At the HSE06-D3(BJ)//r2SCAN+rVV10 with a ωB97M-V cluster correction level, the etch step (*O)3Si(CH3) + HF(g) + H2O(g) → (*O)3SiF + CH4(g) + H2O(g) (HF replacing CH3, with H2O as the proton's relay) on a-SiO2 surface at a coverage of 4.1 Si-CH3 nm⁻² (scission of the 1.84 Å bond at the Si with starting bonds Si-O 1.61, 1.64, 1.66 Å and Si-C 1.84 Å, in-plane cell area 1.45 nm²) (remark: not checked against measurements; one patch of a glass that a learned potential made; one site of one small amorphous model) shows a ΔE_ads of the co-adsorbed reactant pair (negative if favorable) of -0.88 eV.